Within r²SCAN+rVV10, BaYAc2SbTe3 in #123 is found to have a bulk modulus of 51 GPa. Within PBEsol, TaNbBC in #63 is found to have a bulk modulus of 291 GPa. ScPSe in #62 was studied in PBEsol, where its bulk modulus equals 91 GPa. CsK2In2AlSe6 in #108 was studied in r²SCAN+rVV10, where its bulk modulus equals 26 GPa. Nb4V3C6 in R3 was studied in r2SCAN, where its bulk modulus equals 242 GPa. Co2TeO6 in #162 was studied in r²SCAN+U, where its bulk modulus equals 258 GPa. Within r2SCAN, Ru3OsGeSi3 in #4 is found to have a bulk modulus of 215 GPa. La2Ni3 in #63 was studied in r2SCAN, where its bulk modulus equals 65 GPa. Within r²SCAN+rVV10, ZnBe4Se5 in #36 is found to have a bulk modulus of 78 GPa. LaNiIrAs2 in #129 was studied in r2SCAN, where its bulk modulus equals 145 GPa. PrAlO3 (praseodymium aluminate) in #167 was studied in r2SCAN, where its bulk modulus equals 206 GPa. Within r2SCAN, W2Ni15GaSb2 in #166 is found to have a bulk modulus of 215 GPa. Within r2SCAN, Lu2MnSi4 in #38 is found to have a bulk modulus of 87 GPa. Cs2C2O4 (cesium oxalate) in #55 was studied in r²SCAN+rVV10, where its bulk modulus equals 32 GPa. Within r²SCAN+U, GeMo31O47N in #1 is found to have a bulk modulus of 196 GPa. MgPd2Pt5 in #139 was studied in r2SCAN, where its bulk modulus equals 216 GPa. Within r²SCAN+rVV10, Tl2Ba5F12 in R-3m is found to have a bulk modulus of 40 GPa. Within r2SCAN, BaNbCN in #129 is found to have a bulk modulus of 93 GPa. Within r²SCAN+U, Rb3MoO5 in #140 is found to have a bulk modulus of 26 GPa. FeNi8Cu6 in #164 was studied in r2SCAN, where its bulk modulus equals 191 GPa. La3Ir2Cu in #62 was studied in r2SCAN, where its bulk modulus equals 66 GPa. Sc3Se4 in #139 was studied in r2SCAN, where its bulk modulus equals 74 GPa. Within r2SCAN, Cu5SeS3 in #160 is found to have a bulk modulus of 88 GPa. Within r²SCAN+rVV10, BiVMoO7 in #2 is found to have a bulk modulus of 70 GPa.